Crystal & System & Method & Remark & Result \\
\hline
unsupported (100) nanosheet comprising 12 cationic layers of antipolar Pbca-ZrO₂ & indices in the a, b, c = 10.1, 5.3, 5.1 Å setting, adsorbate-free & r2SCAN+rVV10 & not checked against measurements & mean cation Bader charge in cation layer 1 (counted from the surface, mean of both faces) 2.58 e; mean cation Bader charge in cation layer 2 (counted from the surface, mean of both faces) 2.67 e; mean cation Bader charge in cation layer 3 (counted from the surface, mean of both faces) 2.68 e; mean cation Bader charge in cation layer 4 (counted from the surface, mean of both faces) 2.68 e; mean cation Bader charge in cation layer 5 (counted from the surface, mean of both faces) 2.68 e; mean cation Bader charge in cation layer 6 (counted from the surface, mean of both faces) 2.68 e \\
a free-standing (010) film of 6 cation layers cut from polar orthorhombic (Pca21) HfO2 & polar axis c, with 1 H2O taken up on each face per 26 Å² cell & r2SCAN+rVV10 & not checked against measurements & mean cation Bader charge in cation layer 1 (counted from the surface, mean of both faces) 2.62 e; mean cation Bader charge in cation layer 2 (counted from the surface, mean of both faces) 2.65 e; mean cation Bader charge in cation layer 3 (counted from the surface, mean of both faces) 2.66 e \\
a free-standing (010) film of 6 cation layers cut from antipolar orthorhombic (Pbca) Hf0.5Zr0.5O2 & indexed on a 10.0 × 5.2 × 5.1 Å cell, Hf and Zr in alternate planes, with 2 H2O taken up on each face per 51 Å² cell & r2SCAN+rVV10 & not checked against measurements; sensitive to the arrangement of H & mean cation Bader charge in cation layer 1 (counted from the face with the higher vacuum level) 2.66 e; mean cation Bader charge in cation layer 2 (counted from the face with the higher vacuum level) 2.67 e; mean cation Bader charge in cation layer 3 (counted from the face with the higher vacuum level) 2.67 e; mean cation Bader charge in cation layer 4 (counted from the face with the higher vacuum level) 2.67 e; mean cation Bader charge in cation layer 5 (counted from the face with the higher vacuum level) 2.67 e; mean cation Bader charge in cation layer 6 (counted from the face with the higher vacuum level) 2.66 e \\
a free-standing (001) film of 6 cation layers cut from anatase (I41/amd) TiO2 & 2×2 cell, with 1 × (3 O replaced by 2 N) on each face per 57 Å² cell & r2SCAN+rVV10 & not checked against measurements & mean cation Bader charge in cation layer 1 (counted from the surface, mean of both faces) 2.19 e; mean cation Bader charge in cation layer 2 (counted from the surface, mean of both faces) 2.29 e; mean cation Bader charge in cation layer 3 (counted from the surface, mean of both faces) 2.36 e \\
cubic MgO (100) slab model (rock salt, Fm-3m, 8 cation layers, no substrate) & (2×2) cell, 5 H₂O(ads)/35 Å² on each side & r2SCAN+rVV10 & not checked against measurements & mean cation Bader charge in cation layer 1 (counted from the surface, mean of both faces) 1.68 e; mean cation Bader charge in cation layer 2 (counted from the surface, mean of both faces) 1.67 e; mean cation Bader charge in cation layer 3 (counted from the surface, mean of both faces) 1.67 e; mean cation Bader charge in cation layer 4 (counted from the surface, mean of both faces) 1.67 e \\
cubic AlN (110) slab model (rock salt, Fm-3m, 12 cation layers, no substrate) & without adsorbed species & r2SCAN+rVV10 & not checked against measurements & mean cation Bader charge in cation layer 1 (counted from the surface, mean of both faces) 2.29 e; mean cation Bader charge in cation layer 2 (counted from the surface, mean of both faces) 2.46 e; mean cation Bader charge in cation layer 3 (counted from the surface, mean of both faces) 2.47 e; mean cation Bader charge in cation layer 4 (counted from the surface, mean of both faces) 2.47 e; mean cation Bader charge in cation layer 5 (counted from the surface, mean of both faces) 2.47 e; mean cation Bader charge in cation layer 6 (counted from the surface, mean of both faces) 2.47 e \\
a free-standing (101) film of 7 cation layers cut from rutile (P42/mnm) GeO2 & bare & r2SCAN+rVV10 & not checked against measurements & mean cation Bader charge in cation layer 1 (counted from the surface, mean of both faces) 2.45 e; mean cation Bader charge in cation layer 2 (counted from the surface, mean of both faces) 2.59 e; mean cation Bader charge in cation layer 3 (counted from the surface, mean of both faces) 2.59 e; mean cation Bader charge in cation layer 4 (counted from the surface, mean of both faces) 2.59 e \\